DFT results

r²SCAN with HSE06 band edges run on C (Fd3̄m), substitutional O impurity (O_C), in the growth that favours it most, with chemical potentials relative to the elements of -2.1 eV for O and 0.12 eV for C (remark: an unsure finite-size correction; not checked against measurements) finished: formation energy with Fermi level at valence band top (charge -2) = 16.57 eV
r²SCAN with HSE06 band edges run on rhombohedral YOF (R3̄m), Si on the F site (Si_F), in the growth that favours it most, with chemical potentials relative to the elements of -0.03 eV for Si and -5.55 eV for F (remark: an unsure finite-size correction; not checked against measurements) finished: formation energy with Fermi level at valence band top (charge +5) = -13.25 eV, formation energy with Fermi level at valence band top (charge +4) = -9.21 eV, formation energy with Fermi level at valence band top (charge +3) = -6.64 eV, formation energy with Fermi level at valence band top (charge -4) = 28.69 eV, formation energy with Fermi level at valence band top (charge -5) = 35.67 eV, formation energy with Fermi level in mid gap = 3.32 eV
r²SCAN with HSE06 band edges run on 4H-SiC (P6₃mc), interstitial W atom (Wᵢ), in the growth that favours it most, with chemical potentials relative to the elements of -0.15 eV for W (remark: a lower state may be missing; not checked against measurements) finished: formation energy with Fermi level at valence band top (charge +2) = 6.96 eV, formation energy with Fermi level at valence band top (charge +1) = 8.33 eV, formation energy with Fermi level at valence band top (charge 0) = 10.36 eV, formation energy with Fermi level at valence band top (charge -1) = 13.63 eV, formation energy with Fermi level at valence band top (charge -2) = 16.87 eV, formation energy with Fermi level in mid gap = 9.90 eV
HSE06 hybrid DFT run on Si₂ON₂ (Cmc2₁), interstitial Ti atom (Tiᵢ), with the pure elements as reservoirs (remark: a lower state may be missing; a hybrid suits this metal reservoir poorly; not checked against measurements) finished: formation energy with Fermi level at valence band top (charge -1) = 8.71 eV, formation energy with Fermi level at valence band top (charge -2) = 14.01 eV, formation energy with Fermi level at valence band top (charge -3) = 20.27 eV
r²SCAN+rVV10 with HSE06 band edges run on zinc-blende InP (F-43m), interstitial Si, in the growth that favours it most, with chemical potentials relative to the elements of 0 eV for Si (remark: a lower state may be missing; an unsure finite-size correction; not checked against measurements) finished: formation energy with Fermi level at valence band top (charge +4) = 1.48 eV
r²SCAN+rVV10 with HSE06 band edges run on AlSb, F on the Sb site (F_Sb), in the growth that favours it most, with chemical potentials relative to the elements of -5.22 eV for F and -0.48 eV for Sb (remark: not checked against measurements) finished: formation energy with Fermi level at valence band top (charge +2) = 2.48 eV, formation energy with Fermi level at valence band top (charge +1) = 2.94 eV, formation energy with Fermi level at valence band top (charge 0) = 3.18 eV, formation energy with Fermi level at valence band top (charge -1) = 4.40 eV, formation energy with Fermi level at valence band top (charge -2) = 5.46 eV, formation energy with Fermi level in mid gap = 3.18 eV
r²SCAN with HSE06 band edges + a polaron self-interaction correction run on HfSiO₄ (I4₁/amd), B on the Si site (B_Si), in the growth that favours it most, with chemical potentials relative to the elements of -4.8 eV for B and -7.1 eV for Si (remark: not checked against measurements) finished: formation energy with Fermi level at valence band top (charge 0) = 1.76 eV
r²SCAN+rVV10 with HSE06 band edges run on 2H-MoS2 (P63/mmc), H on S's site, in the growth that favours it most, with chemical potentials relative to the elements of -0.71 eV for H and -1.49 eV for S (remark: not checked against measurements) finished: formation energy with Fermi level at valence band top (charge +1) = 1.65 eV, formation energy with Fermi level at valence band top (charge 0) = 1.94 eV, formation energy with Fermi level at valence band top (charge -1) = 2.79 eV, formation energy with Fermi level in mid gap = 1.94 eV
HSE06 hybrid DFT run on monoclinic ZrO₂, Ba on the Zr site (Ba_Zr), with the pure elements as reservoirs (remark: a hybrid suits this metal reservoir poorly; not checked against measurements) finished: formation energy with Fermi level at valence band top (charge -2) = 11.94 eV
r²SCAN with HSE06 band edges run on cubic TiSrO₃, interstitial P atom (Pᵢ), in the growth that favours it most, with chemical potentials relative to the elements of -0.18 eV for P (remark: a lower state may be missing; an unsure finite-size correction; not checked against measurements) finished: formation energy with Fermi level at valence band top (charge +5) = -8.85 eV, formation energy with Fermi level in mid gap = -0.52 eV
r²SCAN+rVV10 with HSE06 band edges run on In₄AsP₃ (P4̄3m), interstitial Cr atom (Crᵢ), an ordered alloy, in the growth that favours it most, with chemical potentials relative to the elements of -0.4 eV for Cr (remark: a lower state may be missing; not checked against measurements) finished: formation energy with Fermi level at valence band top (charge +2) = 0.78 eV, formation energy with Fermi level at valence band top (charge +1) = 0.89 eV, formation energy with Fermi level in mid gap = 1.47 eV
r²SCAN with HSE06 band edges run on Al₃YN₄ (Cm), Cr on the Al site (Cr_Al), an ordered alloy, on the 2a site with 4 N neighbours at a mean 1.95 Å, in the growth that favours it most, with chemical potentials relative to the elements of 0 eV for Cr and -1.51 eV for Al (remark: the host itself is unstable; the chemical potentials are unsure; not checked against measurements) finished: formation energy with Fermi level at valence band top (charge +2) = -1.94 eV, formation energy with Fermi level at valence band top (charge +1) = -1.20 eV, formation energy with Fermi level at valence band top (charge 0) = 0.90 eV, formation energy with Fermi level at valence band top (charge -1) = 3.94 eV, formation energy with Fermi level at valence band top (charge -2) = 7.86 eV, formation energy with Fermi level in mid gap = 0.65 eV
r²SCAN with HSE06 band edges run on Al₇ScN₈ (Cm), interstitial As atom (Asᵢ), an ordered alloy, in the growth that favours it most, with chemical potentials relative to the elements of 0 eV for As (remark: a lower state may be missing; not converged with the cell's size; not checked against measurements) finished: formation energy with Fermi level at valence band top (charge -2) = 16.16 eV
r²SCAN with HSE06 band edges + a hydrogenic model with r²SCAN's band mass run on Ta3N5 (Cmcm), interstitial B, with chemical potentials relative to the elements of -1.73 eV for B (remark: a lower state may be missing; not checked against measurements) finished: formation energy with Fermi level at valence band top (charge +2) = -1.17 eV, formation energy with Fermi level at valence band top (charge +1) = 1.09 eV, formation energy with Fermi level at valence band top (charge 0) = 3.36 eV
r²SCAN with HSE06 band edges run on monoclinic HfO2 (P21/c), Ta on Hf's site, in the growth that favours it most, with chemical potentials relative to the elements of -0.09 eV for Ta and -2.83 eV for Hf (remark: not checked against measurements) finished: formation energy with Fermi level at valence band top (charge +1) = -3.83 eV, formation energy with Fermi level at valence band top (charge 0) = 0.64 eV, formation energy with Fermi level at valence band top (charge -1) = 5.61 eV, formation energy with Fermi level at valence band top (charge -3) = 17.12 eV, formation energy with Fermi level in mid gap = -0.99 eV
HSE06 hybrid DFT run on ferroelectric LiNbO3 (R3c), interstitial Mo, with the pure elements as reservoirs (remark: a lower state may be missing; the guest may have taken a host atom's site; a hybrid suits this metal reservoir poorly; not checked against measurements) finished: formation energy with Fermi level at valence band top (charge +5) = -15.31 eV, formation energy with Fermi level at valence band top (charge +4) = -12.54 eV, formation energy with Fermi level at valence band top (charge +3) = -9.38 eV
r²SCAN with HSE06 band edges run on fluorite CeO₂, interstitial Cr atom (Crᵢ), with chemical potentials relative to the elements of 0 eV for Cr (remark: a lower state may be missing; an unsure finite-size correction; not checked against measurements) finished: formation energy with Fermi level at valence band top (charge +6) = -8.48 eV, formation energy with Fermi level at valence band top (charge +5) = -8.44 eV, formation energy with Fermi level at valence band top (charge +4) = -7.83 eV
r²SCAN with HSE06 band edges run on cassiterite (SnO₂), Ru on the Sn site (Ru_Sn), in the growth that favours it most, with chemical potentials relative to the elements of -1.39 eV for Ru and -3.41 eV for Sn (remark: not checked against measurements) finished: formation energy with Fermi level at valence band top (charge +2) = -1.78 eV, formation energy with Fermi level at valence band top (charge +1) = -1.35 eV, formation energy with Fermi level at valence band top (charge 0) = 0.36 eV, formation energy with Fermi level at valence band top (charge -1) = 3.77 eV, formation energy with Fermi level in mid gap = 0.08 eV
r²SCAN with HSE06 band edges run on InN, S on the N site (S_N), with chemical potentials relative to the elements of -1.41 eV for S and -0.2 eV for N (remark: an unsure finite-size correction; not converged with the cell's size; not checked against measurements) finished: formation energy with Fermi level at valence band top (charge +1) = -1.00 eV, formation energy with Fermi level in mid gap = -0.66 eV
HSE06 hybrid DFT run on α-BeO, Ta on the Be site (Ta_Be), with the pure elements as reservoirs (remark: not converged with the cell's size; a hybrid suits this metal reservoir poorly; not checked against measurements) finished: formation energy with Fermi level at valence band top (charge -3) = 33.15 eV
HSE06 hybrid DFT run on ZrHfO₄ (P2₁), interstitial P atom (Pᵢ), an ordered alloy, with the pure elements as reservoirs (remark: a lower state may be missing; the guest may have taken a host atom's site; not checked against measurements) finished: formation energy with Fermi level at valence band top (charge -3) = 17.88 eV
r²SCAN+rVV10 with HSE06 band edges run on InAs, Te on the As site (Te_As), in the growth that favours it most, with chemical potentials relative to the elements of -0.88 eV for Te and -0.72 eV for As (remark: not checked against measurements) finished: formation energy with Fermi level at valence band top (charge +1) = -0.47 eV, formation energy with Fermi level in mid gap = -0.26 eV
r²SCAN with HSE06 band edges run on zinc-blende BP (F-43m), W on B's site, in the growth that favours it most, with chemical potentials relative to the elements of -0.43 eV for W and -0.56 eV for B (remark: not converged with the cell's size; an unsure finite-size correction; not checked against measurements) finished: formation energy with Fermi level at valence band top (charge +3) = 5.78 eV
r²SCAN with HSE06 band edges run on GaInZnO₄ (R3m), Zr on the Ga site (Zr_Ga), in the growth that favours it most, with chemical potentials relative to the elements of -5.1 eV for Zr and -0.8 eV for Ga (remark: not checked against measurements) finished: formation energy with Fermi level at valence band top (charge +1) = -1.85 eV, formation energy with Fermi level in mid gap = -0.33 eV